DFT results

r2SCAN predicts that the (001) surface of Pt5ZnP (space group P4/mmm) has a surface energy of 1.43 J/m2.
the bands' velocities (r²SCAN, with PBEsol's spin-orbit correction) gives cubic Sc3TlO (space group Pm-3m) a plasma energy in r2SCAN, with any correction for spin-orbit coupling of 3.43 eV.
HSE06 gives rhombohedral Y2NS (space group R-3m) (remark: without scattering by electrons; metallic, and in good metals electrons carry most of the heat; the lattice part leaves out scattering by electrons, so may be too high) a lattice thermal conductivity along a at 300 K by the Boltzmann equation in HSE06 of 17.51 W/(m K), a lattice thermal conductivity along b at 300 K by the Boltzmann equation in HSE06 of 17.51 W/(m K), a lattice thermal conductivity along c at 300 K by the Boltzmann equation in HSE06 of 17.44 W/(m K), a mean lattice thermal conductivity with one isotope of each element at 300 K by the Boltzmann equation in HSE06 of 17.56 W/(m K) and a lattice thermal conductivity in its best direction at 300 K by the Boltzmann equation in HSE06 of 17.51 W/(m K).
r2SCAN predicts that monoclinic PbGd2Se4 (space group P2/m) has a volume of 30.5 Å³/atom.
DD-r²SCANH with spin-orbit coupling predicts that monoclinic Ag3Pb2Cl7 (space group Cm) has an excess of the least direct gap over the band gap by DD-r2SCANH of 0.00 eV.
r2SCAN gives trigonal ordered Zr0.5Ti0.5As (space group P-3m1) a volume of 19.3 Å³/atom.
the Bethe-Salpeter equation for an X-ray absorption spectrum (on r²SCAN's bands) gives NaCl·H2O (space group Pmma) a cross-section at the first peak of the Cl K edge by the Bethe-Salpeter equation of 0.22 Mb.
r2SCAN gives the (100) face of tetragonal germanium ditelluride (GeTe2) (space group I-42d) a surface energy of 0.30 J/m2.
r2SCAN gives cubic FeCo (110) (space group Fd-3m) a work function of 4.85 eV.
r2SCAN predicts that rhombohedral Ir2Ge3 (space group R-3c) has a volume of 18.0 Å³/atom.
r2SCAN predicts that Ca3YZn4 (space group Amm2) has a bulk modulus of 40 GPa.
r²SCAN+rVV10 predicts that Be5Te3Se2 (space group C2) has a magnetic moment of 0.00 μB/atom.
r²SCAN, with independent particles predicts that triclinic Zr3V4Fe2 (space group P-1) has a film's extinction coefficient k at 365 nm of 3.28 and a film's refractive index n at 365 nm of 2.70.
HSE06 predicts that monoclinic In5P3Te3 (space group Pc) (temperature: 300) has a lattice thermal conductivity in its best direction at 300 K by the Boltzmann equation in HSE06 of 3.97 W/(m K), a mean lattice thermal conductivity with one isotope of each element at 300 K by the Boltzmann equation in HSE06 of 3.16 W/(m K), a share of the heat-carrying phonons' scattering that is by four-phonon collisions at 300 K by the Boltzmann equation in HSE06 of 17.3 %, a free path beyond which half of the heat is carried at 300 K by the Boltzmann equation in HSE06 of 94.1 nm, a lattice thermal conductivity along a at 300 K by the Boltzmann equation in HSE06 of 3.58 W/(m K) and a lattice thermal conductivity along b at 300 K by the Boltzmann equation in HSE06 of 1.95 W/(m K).
AMSET without the carriers' screening of phonons (r²SCAN's bands fitted to HSE06's, with spin-orbit coupling) predicts that rock-salt scandium nitride has a mobility of holes at 600 K by AMSET of 47 cm²/(V s), a peak power factor with holes at 600 K by AMSET of 15.6 μW/(cm K²), a Seebeck coefficient with 10¹⁹ holes per cm³ at 600 K by AMSET of 327 μV/K, a peak figure of merit with holes at 600 K for an assumed lattice of 0.58, a mobility of holes at 600 K by AMSET along the second-best axis of 47 cm²/(V s) and a rate at which polar phonons scatter holes in the pure crystal at 600 K of 79.2 per ps.
r²SCAN+rVV10 predicts that cubic ordered In0.875Ga0.125As (331) (space group F-43m) (remark: may be polar) has a surface energy of 0.86 J/m2.